- reaction Ir(acac)* + H* → Ir* + Hacac* on Ir(211), Hacac: acetylacetone (enol), acac: acetylacetonate: harmonic transition-state theory on optB88-vdW//rev-vdW-DF2 (remark: the same calculation in rev-vdW-DF2 missed its lab check on barriers; the saddle is only one stage's, and another may be higher; DFT didn't follow the whole path) log10 of the forward rate constant in s⁻¹ (200 °C, per site at unit coverages) -0.8, log10 of the forward rate constant in s⁻¹ (300 °C, per site at unit coverages) 1.6, log10 of the forward rate constant in s⁻¹ (400 °C, per site at unit coverages) 3.4, log10 of the backward rate constant in s⁻¹ (300 °C, per site at unit coverages) 6.7
- reaction Mo(acac)3* + O* → Mo(CH3C(O)CC(CH3)O)(acac)2* + OH* on Mo(110) precovered with 6.8 O per nm², 1.75 nm² cell, acac: acetylacetonate: harmonic transition-state theory on rev-vdW-DF2 (remark: this method missed its lab check on clean surfaces' barriers; close to its periodic image, so may depend on the cell's size; may be too fast, as any rise to the separated fragments isn't counted) log10 of the forward rate constant in s⁻¹ (200 °C, per site at unit coverages) -7.3, log10 of the forward rate constant in s⁻¹ (300 °C, per site at unit coverages) -3.5, log10 of the forward rate constant in s⁻¹ (400 °C, per site at unit coverages) -0.9
- surface reaction Rh(CH2CHCHCH2)(ads) + O(ads) → Rh(ads) + CH2CHCH(CH2)O(ads) on Rh(100): harmonic transition-state theory on RPBE//rev-vdW-DF2 (remark: an earlier saddle may be higher) log10 of the forward rate constant in s⁻¹ (200 °C, per site at unit coverages) -9.0, log10 of the forward rate constant in s⁻¹ (300 °C, per site at unit coverages) -5.3, log10 of the forward rate constant in s⁻¹ (400 °C, per site at unit coverages) -2.7, log10 of the backward rate constant in s⁻¹ (300 °C, per site at unit coverages) 3.0
- reaction Ru(Me-amd)2(CO)2* + H* → Ru(Me-amd)(CO)2* + HMe-amd* on Ru(0001) precovered with 10.1 H per nm², 1.59 nm² cell, HMe-amd: N,N'-dimethylacetamidine, Me-amd: N,N'-dimethylacetamidinate: harmonic transition-state theory on rev-vdW-DF2 (remark: this method missed its lab check on clean surfaces' barriers; the search may have missed a lower arrangement of the layer; the barrier may be too low, as DFT didn't follow the whole path; may be too fast, as any rise to the separated fragments isn't counted) log10 of the forward rate constant in s⁻¹ (200 °C, per site at unit coverages) 0.9, log10 of the forward rate constant in s⁻¹ (300 °C, per site at unit coverages) 3.4, log10 of the forward rate constant in s⁻¹ (400 °C, per site at unit coverages) 5.2